Calculated properties

PBE predicts that Au1 Pd1 (R-3m) has a mean atomic volume of 16.6 A^3/atom.
GFN1-xTB (tight binding) gives Ga7BP8 (Pm) a mean atomic volume of 21.0 A^3/atom.